First-principles data

crystal  case  theory  remark  result
interstitial oxygen near the SiO₂-on-Si₀.₇₅Ge₀.₂₅(001) interface, Si₀.₇₅Ge₀.₂₅ strained to Si  1.7 Å deep in Si₀.₇₅Ge₀.₂₅ from interface 1, bonded to 3 Si in the +2 charge state and to 2 Si in the 0 state  HSE06 hybrid DFT  one site in one model; its rebonding leaves an atom further out short of a bond; this method missed its lab check  effective correlation energy U_eff at charge state +1 -1.50 eV
H_i point defect near the interface of a-La₂O₃ on a-SiO₂  d = 1.6 Å from interface 1 into a-La₂O₃, first shell: 1 La / 1 O (charge +1), 3 La (charge -1)  HISS  one site in one model; the H stays a proton, with its electrons on the stack's own atoms; not converged with the cell's size; its depth differs with its charge; the same calculation in HSE06 missed its lab check  effective correlation energy U_eff at charge state 0 -3.27 eV
N vacancy in the near-interface region of SiO₂ on polar-face Al₀.₂₅Ga₀.₇₅N  5.8 Å inside Al₀.₂₅Ga₀.₇₅N from its N-polar (0001̄) interface with SiO₂ (interface 2), bonded to 2 Al and 2 Ga  r2SCAN meta-GGA  one site in one model; includes a wider rearrangement of the stack; not converged with the cell's size; an unsure charge correction; the same calculation in HSE06 missed its lab check  effective correlation energy U_eff at charge state +2 -0.11 eV
oxygen interstitial (O_i) in a-In-Ga-Zn-O with In:Ga:Zn = 3:1:2  where the defect of charge 0 is a peroxide species, first O coordinated to Ga at 1.86 Å and In at 2.27 Å, second to Zn at 2.02 Å and In at 2.32 Å  HSE06 hybrid DFT  a learned potential made the glass; not checked against measurements, and a related check on crystals missed; a single hole may be bound too weakly; one site in one model  effective electron correlation energy (U) -1.05 eV